Calculated properties

crystal; space group; system; functional; remark; result
chalcopyrite CuBS2; -; Li-on-B substitution, 1/10 substitution; r2SCAN meta-GGA; -; substitutional energy -0.5 eV
rhodium platinum germanide RhPtGe2; #31; (010) surface, 16.6-Å-thick slab; r²SCAN+SOC; doubtful: it includes the strain energy of another functional's geometry; γ_surf 2.0 J/m²
LaAg2Zn2 intermetallic; -; (100) slab, thickness t ≈ 8 Å (ordered-cell indices), Cu substitution at the outermost Ag sites; DFT (PBEsol); -; workfunction 3.5 eV
thallium manganese tin telluride Tl2MnSnTe4; #121; neutral antisite Te on the Sn sublattice, 32-atom cell, μi = μi(pure element); HSE06 hybrid DFT; "not the ground state; doubtful: it includes the strain energy of another functional's geometry"; E_form 1.9 eV